Calculated properties

Q: What does PBEsol give for the band of the O-H stretch of OH bonded to Si (one mode per cell) at the reacting site after the step O-HfCl3* + MeNH2 → O-HfCl2(NHMe)* + HCl (earlier: HfCl4 binds at O-H and loses Cl as HCl) on hydroxylated (101) face of α-cristobalite SiO2 with 4.9 OH nm⁻² present as single silanols (cell area 1.6 nm²) (remark: not checked against measurements; another conformer than in r2SCAN+rVV10; the product may have lower forms; rough, from few k-points)?
A: The in-plane infrared intensity I_x + I_y per cell is 390 km/mol.